Formula, Symmetry, System, Method, Remark, Result
amorphous In-Zn mixed oxide with a molar In-to-Zn ratio of 1:3, -, "Zn atom (bonded to 4 O; 2.50 Å from the defect) at interstitial H (charge -1; as a hydroxyl; nearest metals Zn at 2.2 Å, Zn at 2.4 Å, Zn at 2.5 Å, Zn at 2.5 Å and Zn at 2.6 Å)", HSE06 on r²SCAN geometries, "such values missed their lab check; a learned potential made the glass; it may ionize in a larger cell; metals trap two of the electrons, and in HSE06 such forms are almost never as stable as charge +1; the sign means little, as η is near 1", C_Q (e²qQ/h) of ⁶⁷Zn -18.6 MHz
individual N atom on the (100) surface of W, -, -, r²SCAN+rVV10, this method missed its lab check on barriers; probably depends on the cell's size; the slab's magnetism may be an artefact, lowest hopping diffusion barrier 0.774 eV
"hydroxylated (-111) surface of monoclinic HfO2, bearing 2.3 terminal and 2.3 bridging OH groups per square nanometre", -, "reaction O-H* + Sb(NMe2)3 → O-Sb(NMe2)2* + HNMe2 (first ligand exchange), 1.31 nm² cell", ωB97M-V//r²SCAN+rVV10, not checked against measurements, "energy of adsorption before reaction, with negative values for bound states -1.83 eV; reaction energy with both reactants and products at infinite separation -1.81 eV; reaction energy at the most stable site found, from separated reactants to separated products -2.44 eV; energy of reaction from isolated reactants to adsorbed products, before any product desorbs -1.96 eV; desorption energy of the gas-phase product 0.14 eV"
bare Co(0001) substrate, -, "ordered monolayer of the alkyne C20H38 (R-C≡CH → RCC* + ½ H2, R = octadecyl), 3.81 molecules per nm², 1 per cell", r²SCAN+rVV10 on rev-vdW-DF2 geometries, not checked against measurements, "average reaction energy per adsorbate (uncoated surface and gas as reference, negative = favourable) -3.42 eV; substrate workfunction (WF) before SAM deposition 5.11 eV"
dissociation of adsorbed CH3CH2OH into adsorbed CH3CHOH and H on O-precovered Ru(0001) (9.8 O atoms per nm²), -, 1.02 nm² cell, rev-vdW-DF2, "this method missed its lab check on clean surfaces' barriers; the barrier may be too high, as the path starts above the reactants' lowest state; any barrier to entering the layer is left out", "Ea,app (from the gas-phase reactant) 0.03 eV"
Mo diffusion along the Σ5 (310)[001] symmetric tilt grain boundary in fcc Rh, -, -, RPBE, the same calculation in r2SCAN missed its lab check, "Ea along [001], with any defect formation energy included 1.45 eV; Ea along [1-30], with any defect formation energy included 1.64 eV; activation energy in the easiest direction minus the bulk value -2.23 eV; ΔQ + E_seg for the direction of lowest activation energy, with ΔQ = Qgb − Q_bulk -2.41 eV"
diamond (C), -, "complex formed by a substitutional Sn dopant and a substitutional B dopant, charge 0, C3v symmetry, atom: the defect's B, with 3 C and 1 Sn as neighbours", HSE06 at r²SCAN's lattice, -, highest single-atom vibrational wavenumber with all other atoms frozen 1044 cm⁻¹
reaction Ru(C6H6)(chd)* → Ru(C6H6)* + chd* on Al-terminated RuAl(100) precovered with 1.9 CH3CH(CH2)CH3 per nm², -, "1.61 nm² cell, chd: 1,3-cyclohexadiene", RPBE//rev-vdW-DF2, "no saddle, and the path may rise further; the reactant is unbound in this method, so this means little", peak energy of the proposed reaction pathway with respect to the adsorbed reactant 3.60 eV
TiSi2, No. 63, "Ni diffusion via vacancies, on Si's site, paired with a vacancy of Si, axes a < c < b", r²SCAN, this method missed its lab check, activation energy for diffusion with a frozen-in vacancy concentration 1.65 eV
alpha-Al2O3, R-3c, "Hg on Al's site, charge +1, spin 1, about C3 symmetry, nucleus: O with 4 Al at 1.84 to 2.01 Å, 4.2 Å from the atom with the most spin, mean of 3 alike", PBEsol on HSE06 geometries, -, ¹⁷O isotropic hyperfine coupling constant -2.97 MHz; electron–nuclear dipolar coupling constant T for ¹⁷O (A∥ = A_iso + 2T) -2.45 MHz; ¹⁷O quadrupole coupling constant 1.98 MHz; atomic spin population (Voronoi partitioning) 0.029 electrons
clean MgO(100) surface with an adsorbed Zn_5 cluster, -, lowest heaped or upright form, r²SCAN+rVV10, -, minimum intra-cluster Zn-Zn bond length 2.50 Å; shortest distance to a surface O atom 2.09 Å; sum of the Bader charges of the cluster atoms -0.14 e; cluster net spin magnetic moment from Hirshfeld analysis 0.0 μB; adhesion energy from a single-point free-cluster reference at the supported geometry (positive if bound) 1.38 eV
non-crystalline Si3N4 with surface concentrations [NH2] = 4.3 nm⁻² and [NH] = 4.3 nm⁻², -, "etch step (*N)2SiF2 + HF(g) + H2O(g) → (*N)SiF3 + *NH + H2O(g) (HF breaking the Si-N back bond, with H2O as the proton's relay; once the site has reacted with 1 HF), at the Si that starts bonded to F at 1.59, F at 1.60, N at 1.71 and N at 1.73 Å, whose 1.71 Å bond breaks, 1.16 nm² cell", HSE06-D3(BJ)//r²SCAN+rVV10, "one patch of a glass that a learned potential made; one site of one small amorphous model; the surface is metastable, as it has a lower form", calculated energy gap Eg of the thin slab with its surface states prior to the reaction 4.60 eV; highest occupied orbital energy of the initial slab on the absolute vacuum scale -5.65 eV; slab LUMO energy vs. vacuum before the reaction step -1.05 eV
the gas-phase oxidative addition Ir(CH2CHCH2)(CO)2 + H2O → IrH(CH2CHCH2)(OH)(CO)2, -, -, ωB97M-V//ωB97X-D3(BJ), this method missed its lab check on activation energies, enthalpy of the singlet transition state relative to the separated reactants at 298 K 142.6 kJ/mol
"Ge:S (Fd-3m, [S] = 3.4×10²⁰ cm⁻³, 0.781% of Ge sites)", -, "periodic array of neutral dopants, at the undoped r2SCAN lattice, no spin-orbit coupling, conduction band edge taken at L", LAK on r²SCAN geometries, not checked against measurements; its carriers are neither clearly free nor bound, "energy of the zone-centre electron valley measured from the conduction-band edge, without doping 0.032 eV; Δ(EΓ − Ec) of the Γ conduction valley on doping 0.016 eV; EΔ − E_CBM (undoped, valley at k = 0.81 kX) 0.300 eV; doped-minus-undoped energy of the conduction valley at fraction 0.81 along Γ–X, each referenced to its own band edge 0.032 eV"
Al8SbAs7, No. 216, "C atom occupying an As lattice site, an ordered alloy, on the 24g site with 4 Al neighbours at a mean 2.47 Å", r²SCAN with HSE06 band edges, this method missed its lab check, q_max (stable charge states) 0.00 e; lower limit of the stable charge states -1 e
bare GaN(10-10) surface, -, "recoil ejection of N from the surface, kick along the outward normal to the N atom, which has 4 N-Ga bonds to the surface and lies 0.91 Å below the highest atom, 0.99 nm² cell at 0 K, one trajectory after a recoil of 9.16 eV", r²SCAN molecular dynamics, -, normal kinetic energy of the N atom at 4.89 fs 8.21 eV; normal kinetic energy of the N atom at 10.14 fs 6.83 eV; normal kinetic energy of the N atom at 14.96 fs 5.23 eV; normal kinetic energy of the N atom at 21.94 fs 3.36 eV; normal kinetic energy of the N atom at 30.68 fs 2.02 eV; normal kinetic energy of the N atom at 42.5 fs 0.94 eV
amorphous In-Ga mixed oxide with a molar In-to-Ga ratio of 2:1, -, "In atom (bonded to 6 O; to 7 O without the defect; 2.16 Å from the defect) at an O vacancy (charge +2; the missing O was bonded to 2 In and 1 Ga; nearest metals Ga at 2.0 Å, In at 2.2 Å, In at 2.6 Å, In at 3.0 Å and Ga at 3.4 Å)", LAK on r²SCAN geometries, "such values missed their lab check, which had only other elements; a learned potential made the glass", ¹¹⁵In quadrupole coupling C_Q (eQV_zz/h) -183 MHz
one strontium atom on free-standing monolayer 1H-MoS2 with oxygen in place of one sulfur of the upper face, -, -, rev-vdW-DF2 on r²SCAN+rVV10 geometries, not checked against measurements; assumes that the spin changes freely, "activation energy for passing through the sheet from above, starting from the landing site 7.72 eV; ΔE‡ for upward passage through the sheet, relative to the landing site on the lower face 6.83 eV"
OH-terminated m-ZrO2(-111) (4.5 bridging OH nm⁻²), -, "O atom (bonded to H and O; donating an H bond to O) of intact adsorbed H2O2, coverage 0.75 per nm²", HSE06 ΔSCF on r²SCAN+rVV10 geometries, "not checked against measurements; at best metastable, as a reacted form is lower; a bond of the surface opens; less sure, as electrons probably drifted into a level that the hole pulls down", O 1s core-level shift with respect to O bound to H and another O in gaseous H2O2 -2.93 eV
Al(N(CH3)2)(Me-amd) adsorbed on Al-terminated Ni2Al3(10-11), -, "Me-amd: N,N'-dimethylacetamidinate", r²SCAN+rVV10//rev-vdW-DF2, the same calculation in rev-vdW-DF2 missed its lab check, "ΔE_form (ref. Al(s), CH4(g), NH3(g), H2(g)) 3.54 eV"
"Ge(110), with one H on each top Ge atom", -, "etch step (*Ge)(*GeH)2GeH + CF2(g) → (*Ge)(*GeH)GeH-CF2-*GeH (CF2 inserting into the Ge-Ge chain bond), 1.36 nm² cell", HSE06-D3(BJ)//r²SCAN+rVV10, "its k-points omit Γ, so the gap may be too wide", "calculated energy gap Eg of the thin slab with its surface states prior to the reaction 2.47 eV; highest occupied orbital energy of the initial slab on the absolute vacuum scale -5.13 eV; slab LUMO energy vs. vacuum before the reaction step -2.66 eV; calculated HOMO–LUMO gap of the thin slab at the transition state, including surface states 1.94 eV; calculated energy gap Eg of the thin slab with its surface states after reaction, before product desorption 2.46 eV"
"tetragonal (P42/nmc) HfO2 co-doped with La on 3.12% and Y on 3.12% of the cation sites, with compensating vacancies on 1.56% of the O sites", -, "stress-free, one quasi-random Hf30LaYO63 cell", r²SCAN, "not checked against measurements; the tetragonal cell is distorted, and is tetragonal only on average", shortest cell edge in the pseudocubic setting 5.102 Å; bpc (apc ≤ bpc ≤ cpc) 5.105 Å; longest pseudocubic lattice parameter 5.190 Å
"thermal ALD of NiAl on Al-terminated NiAl(100) from Ni(iPr-dad)2, then AlH(CH3)2", -, "doses: 10 Pa for 2 s then 100 Pa for 10 s, with 5 s purges, iPr-dad: 1,4-diisopropyl-1,4-diazabutadiene", a mean-field microkinetic model on RPBE//rev-vdW-DF2 (worse than guessing on published processes), "this model missed its lab check; the model has no sink for the precursor's carbon, so any that stays limits growth; no growth of NiAl; that may be false, as this functional puts deposition too far uphill; not yet steady", net Al growth per cycle at 100 °C 0.12 atoms/nm²; net Ni growth per cycle at 100 °C 0.00 atoms/nm²
H transfer to the surface (SiH3CH3* → SiH2CH3* + H*) on the Si-terminated NbSi2(10-12) slab with a preadsorbed Cl layer of 9.1 atoms nm⁻², -, 1.53 nm² cell, rev-vdW-DF2, "this method missed its lab check on clean surfaces' barriers; the surface itself rearranges; the layer rearranges into a higher form than its reference, and a lower one may exist; the layer rearranges into a lower form than its reference; the layer has a lower arrangement that the search missed; the search may have missed a lower arrangement of the layer; may include a further rebuilding of the surface; the barrier may be far too high, as the top wasn't joined to the reactant; getting through the layer probably has a higher barrier; no saddle, as the path falls straight to the products", peak energy of the proposed pathway relative to the adsorbed products at infinite separation 0.32 eV